DFT results

- Pb4Sn2P2O13 (Imm2): DFT (PBEsol) electron band mass 0.23 m0
- GaAlO3 (R3c): DFT (PBEsol) electron band mass 0.32 m0
- Cd3ZnSe2Te2 (Cm), uniaxial strain ε = -1% along [001]: DFT-LDA electron band mass 0.05 m0
- YLuO3 (P3m1): r2SCAN meta-GGA electron band mass 0.81 m0
- CdSn3O4 (P4mm): r2SCAN+D3(BJ) electron band mass 0.93 m0
- Mo4S3Se2Te3 (Pm): GLLB-SC electron band mass 0.55 m0
- lanthanum lutetium oxide (P-3m1): DFT (PBEsol) electron band mass 1.48 m0
- CdH2O2, sheet: PBEsol+D3(BJ) electron band mass 0.40 m0
- Mg3HgSTe3 (Pmm2), ε = +1% along [100], all other strain components zero: DFT (PBE) electron band mass 0.16 m0
- ScYTa2O8 (C2): DFT (PBEsol) (remark: doubtful) electron band mass 1.40 m0
- 2H-silicon carbide, +0.8% (10-10) biaxial strain: GFN1-xTB (tight binding) electron band mass 0.56 m0 [lab value: unstrained SiC (alpha, wurtzite, P63mc): electron mass 0.6 m_e (300 K)]
- WMo3SSe7, freestanding sheet, biaxial in-plane strain ε = +2%: GFN1-xTB (tight binding) electron band mass 0.55 m0
- InGaAlAs3 (Cm): DFT (PBEsol) electron band mass 0.04 m0
- GaAl3N4 (Pm), +1% (010) biaxial strain: PBE+D4 electron band mass 0.27 m0
- disilicon dinitride oxide (Cmc21), uniaxial strain ε = -1% along [100]: BLYP+D3 electron band mass 0.51 m0
- InAl2P2As (P3m1), +3.38% shear strain between [1-100] and [11-20]: DFT-LDA electron band mass 0.35 m0
- SnSi5C6 (Cm), (001) biaxial strain, ε_∥ = -3%, ε_⊥ = 0: DFT (PBE) electron band mass 0.29 m0
- AgCrS2 (R3m): DFT (PBEsol) electron band mass 0.65 m0
- zirconium titanate (P-4m2): DFT (PBEsol) (remark: doubtful) electron band mass 1.06 m0
- ScAlN2 (R-3m), uniaxial strain ε = +3% along [11-20]: rSCAN (remark: doubtful) electron band mass 0.39 m0
- PbGe3Se4 (Pm), (001) biaxial strain, ε_∥ = +3%, ε_⊥ = 0: r2SCAN+rVV10 electron band mass 0.32 m0
- Pb2TeO5 (C2/m): DFT (PBEsol) electron band mass 0.64 m0
- TaVMoO8 (P1), ordered, space group P1, 100% unlike pairs: DFT-LDA (remark: doubtful: the cell's symmetry or starting geometry may have kept it from a lower structure) electron band mass 0.76 m0
- niobium oxide arsenate (P4/nmm), uniaxial strain ε = +2% along [110]: DFT (PBE) electron band mass 0.49 m0